Calculated properties

RPBE ΔSCF on r²SCAN+rVV10 geometries run on (2×2)-O_fcc/Ir(111) at θ_O = 0.25, surface Ir atom (bonded to H, O and 9 Ir; 1.2 Å below the adsorbate-free surface's top heavy atom; one of 2 alike) beside reacted SiH3(NMe2) (split into C2H7NSi (on Ir and O), H (on Ir) and OH (with O from the slab, with no bond to the surface)), 0.98 nm⁻² coverage (remark: its lab check passed, but had no case like this; other products may be lower) finished: Ir 4f7/2 core-level binding energy relative to E_F (calibrated against one experimental peak) = 60.68 eV, Ir 4f7/2 binding energy shift relative to the substrate peak = -0.13 eV